DFT results

| crystal | system | theory | remark | result |
|---|---|---|---|---|
| C vacancy near the interface of SiO2 on 4H-SiC(11-20) | 3.8 Å into the 4H-SiC from interface 2, at a site bonded to 4 Si, Fermi level at the VBM of 4H-SiC, against graphite | HSE06 hybrid DFT | one site in one model; includes a wider rearrangement of the stack; not checked against measurements | ΔE_f, charge state 0 4.07 eV; ΔE_f, charge state -1 7.07 eV |
| antipolar orthorhombic (Pbca) ZrO2 with Nd on 18.8% of the cation sites and compensating vacancies on 4.69% of the O sites | stress-free, one quasi-random Zr26Nd6O61 cell | r2SCAN meta-GGA | not checked against measurements | smallest pseudocubic lattice constant 5.173 Å; intermediate pseudocubic lattice parameter 5.199 Å; longest pseudocubic lattice constant 5.291 Å |
| neon–bromine neutral-atom pair in isolation | lowest-energy state found, zero impact parameter, as a function of c.m. collision energy | scalar-relativistic r2SCAN | not checked against measurements | distance of closest approach at 1000 eV 0.4455 Å; distance of closest approach at 3000 eV 0.2921 Å |
| gaseous furan | - | binary-encounter-Bethe (BEB) theory on Hartree-Fock orbitals with an ωB97M-V threshold | not checked against measurements | total electron-impact ionization cross section Q_ion(70 eV) 9.45 Å²; total electron-impact ionization cross section Q_ion(100 eV) 9.37 Å²; total electron-impact ionization cross section Q_ion(200 eV) 7.63 Å²; total electron-impact ionization cross section Q_ion(500 eV) 4.57 Å²; total electron-impact ionization cross section Q_ion(1000 eV) 2.80 Å² |
| acetic acid adsorbed on amorphous SiO2 with 4.1 OH per nm² | non-dissociative adsorption, θ = 0.69 nm⁻² | CCSD(T)-corrected RPA+rSE//r2SCAN+rVV10 | this method missed its lab check; one small patch, and a learned potential made the glass; the surface is metastable, as it has a lower form | E_ad (negative values indicate attraction to the surface) -0.99 eV |
| one Ti atom on free-standing pristine monolayer 1T-HfS2 | where it lands, in a periodic sheet of 48 atoms | HSE06+rVV10 on r2SCAN+rVV10 geometries | - | HOMO energy relative to the vacuum level on the atom's side -4.81 eV; E_LUMO − E_vac (atom side) -4.44 eV |
| antipolar Pbca phase of Hf₀.₅Zr₀.₅O₂ with 6.25% Ge substitution on the cation sublattice | in-plane lattice fixed to the polar phase's (111) plane at -1% biaxial strain, most stable orientation of this phase, one Hf₁₅Zr₁₅Ge₂O₆₄ special quasirandom structure | r2SCAN meta-GGA | not checked against measurements | smallest pseudocubic lattice constant 5.009 Å; intermediate pseudocubic lattice parameter 5.049 Å; longest pseudocubic lattice constant 5.234 Å |
| gas-phase reaction Ni(EtCp)2 + H2O → Ni(EtCp)(OH) + EtCpH | - | PBE0-D3(BJ) | not checked against measurements | reaction enthalpy change, ΔH_rxn (298 K) 94.6 kJ mol⁻¹; reaction entropy at a temperature of 298 K and a pressure of 1 bar 51 J/(mol K) |
| the gas-phase reaction Al(dmap)I2 → Al(CH3N(CH2)CH3)I2 + CH3CHO | dmap: 1-dimethylamino-2-propoxide | PBE0-D3(BJ) | - | ν‡ (magnitude of the imaginary frequency) 167 cm^-1; transition-state C–C bond length for the bond being broken 2.526 Å; length of the breaking Al-O bond in the transition state 1.955 Å; Al–C distance in the transition state, forming bond 2.029 Å |
| the gas-phase ligand exchange ZrF4 + AlCl3 → ZrClF3 + AlCl2F | - | PW6B95-D3(BJ)//ωB97X-D3(BJ) | not checked against measurements | enthalpy change from reactants to products at 298 K -2.0 kJ mol⁻¹ |
| the aqueous cleavage of the Si-O bond of Si(OH)2-O in the ring Si(OH)2O(Si(OH)2O) (a cluster model of strained SiO2) by water | 3 further explicit waters, in pure water, associative path | LC-ωPBE-D3(BJ)/SMD//B3LYP-D4 | this method missed its lab check | ΔG‡(25 °C, largest rise from reactants or any earlier minimum) 16.4 kJ mol⁻¹; log₁₀(k_TST/s⁻¹) per bond (pure H₂O, 25 °C) 9.9 |
| clean amorphous InGaZnO₄ surface | N atom (bonded to 2 C and Si, and to Ga of the surface; one of 2 alike) of intact adsorbed SiH(NMe2)3, adsorbed at a surface density of 0.86 × 10¹⁴ per cm² | r2SCAN ΔSCF on r2SCAN+rVV10 geometries | its lab check passed, but had no case like this; one small patch, and a learned potential made the glass; at best metastable, as a reacted form is lower; a bond of the surface opens | binding energy E_b of the nitrogen 1s level with respect to the vacuum level of the surface without adsorbates (calibrated to one measured line) 405.04 eV |